We ran r²SCAN+U on KRuO3 (Pm-3m) and found that its shear modulus G is 97 GPa and its modulus of elasticity is 235 GPa.